Simulation summary

Within RPBE on r²SCAN geometries, cadmium diffusion via vacancies in Mo3Al (space group Pm-3n) (occupying the Mo lattice site, associated with a missing Mo atom) (remark: not checked against measurements) is found to have a solute–vacancy binding energy (positive = attractive) of 1.53 eV. Within r²SCAN+rVV10 on r²SCAN geometries, an additional Ca atom in phosphosilicate glass (PSG) containing one P atom for every eight Si atoms (charge state 0, averaged over cells) (remark: not checked against measurements; the glass is a bond-switching model; a saddle is unconfirmed; a lower path may be missing) is found to have an effective migration barrier over 10 Å, measured from the lowest site of 2.60 eV.